DFT results

Compound, Symmetry, Case, Functional, Remark, Result
2D heterostructure SnSe₂/ZrSSe, -, -, HSE06 with r²SCAN's spin-orbit shift, -, calculated Eg(ZrSSe) 1.38 eV; calculated Eg(SnSe₂) 1.45 eV
Cmcm Hf3AlN(021) on C2/m Lu2Si2O7(110), -, -, r²SCAN+rVV10 with HSE06 band edges, this method failed a lab check: a barrier's change between two metals on one substrate, Schottky barrier Φn 1.69 eV; Schottky barrier Φp 5.04 eV
I4/mmm Ba4As2O(101) on R3m Ga3PO7(11-20), -, -, r²SCAN+rVV10, -, minimum distance across the interface d_min 2.29 angstrom
Cu₃SnTe₄, No. 121, -, r²SCAN+rVV10, -, E_form -0.16 eV atom⁻¹
ZnSc₂O₄, No. 62, "partner: Ag(111), face: (2 1 0)", r²SCAN+rVV10, -, DFT (r2SCAN+rVV10) work of adhesion to the silver (111) surface 0.92 J/m²
"cubic CaS(100)/tetragonal LaCuOS(001), fit 3", -, -, r²SCAN+rVV10, -, work of interfacial separation 0.925 J/m²; minimum distance across the interface d_min 2.29 angstrom; interface dipole potential -1.04 eV
P63/mmc C(0001) on R-3m CsICl2(11-20), -, -, r²SCAN+rVV10, this method failed a lab check: work of separation, work of interfacial separation 0.257 J/m²
I41/a BaWO4(001) on P-3m1 CaMg2Sb2(0001), -, -, r²SCAN+rVV10, -, work of interfacial separation 0.852 J/m²; minimum distance across the interface d_min 1.99 angstrom; interface dipole potential -0.794 eV